{"formula": "bare α-quartz SiO2(0001) closed by siloxane bridges", "case": "etch step (*O)2SiF2 + HF(g) + NH3(g) → (*O)SiF3 + *OH + NH3(g) (HF breaking the Si-O back bond, with NH3 as the proton's relay; once the site has reacted with 2 HF), cell area 1.44 nm²", "xc": "r2SCAN+rVV10", "remark": "one edge is a state of the slab's back", "vacuum-referenced highest occupied eigenvalue of the slab prior to the step [eV]": -8.85, "position of the slab's lowest empty level prior to reaction, with the vacuum level set to zero [eV]": -2.51, "E_HOMO of the reacted slab (E_vac = 0, any gas product removed) [eV]": -8.66, "vacuum-aligned lowest unoccupied level of the product slab, free of gaseous products [eV]": -2.40}